- monoclinic Pd8SbP2 (C2/m): PET-OMAD-S (machine-learned potential) G_VRH 34.28 GPa, Hill Young's modulus EH 96.21 GPa, isotropic Poisson ratio (VRH) 0.403, longitudinal sound velocity vl (polycrystalline) 4.513 km/s, isotropic aggregate VS 1.816 km/s, elastic Debye temperature θD 248.1 K